Task: estimate the DFT-PBEsol result for the (1 1 0) surface of TaWN2 [No. 36] (8.1 Å thick).
Answer: surface energy γ 2.54 J/m2

Task: estimate the DFT-PBEsol result for Fe7Ir [No. 139].
Answer: transverse sound velocity vt of the polycrystalline aggregate 3.022 km s⁻¹ and Debye temperature (elastic) 444.8 K

Task: estimate the r²SCAN+SOC result for arsenic substituting for silicon (5-fold site) in Ba2Al4Si3Ge [No. 21] (1-in-9 replacement).
Answer: electronic DOS in a window of about ±0.4 eV centered on the Fermi energy 0.341 states/eV per atom

Task: estimate the DFT (r2SCAN) result for the (1 0 0) surface of InGa2N2As [No. 44] (3.4 Å thick).
Answer: ionization potential (IP) 4.48 eV

Task: estimate the MS0 result for the (1 1 0) surface of cesium hexachloroselenate(IV) (Cs2SeCl6) [No. 225] (14.5 Å thick).
Answer: ionization potential (IP) 6.85 eV

Task: estimate the DFT-PBEsol result for Mg2GePbP4 [I-4].
Answer: K0 61 GPa

Task: estimate the DFT (r2SCAN) result for ScAg2O4 [No. 88].
Answer: electronic DOS in a window of about ±0.4 eV centered on the Fermi energy 0.506 states/eV per atom

Q: What does r²SCAN+rVV10 give for the (1 0 1) surface of Y5Ru4Ni [No. 123] (6.6 Å thick)?
A: The vacuum work function is 3.52 eV.

Task: estimate the DFT (r2SCAN) result for gallium substituting for boron in Y2Ru2BSi2 [No. 12] (1-in-4 replacement).
Answer: electronic DOS in a window of about ±0.4 eV centered on the Fermi energy 0.411 states/eV per atom

Q: What does DFT (r2SCAN) give for a neutral missing nitrogen atom (site 1 of 4) in Ta3W3C2N4 [No. 156] (pure-element reservoirs, 48-atom supercell)?
A: The energy of formation is 4.05 eV.

Task: estimate the HISS result for Bi substituting for Ni in V3Ni [Pm-3n] (1 in 8).
Answer: electronic DOS in a window of about ±0.4 eV centered on the Fermi energy 0.647 states/eV per atom

Q: What does DFT (r2SCAN) give for gallium substituting for boron in InAl2BP4 [No. 5] (1-in-6 replacement)?
A: The ΔE_sub is -2.28 eV.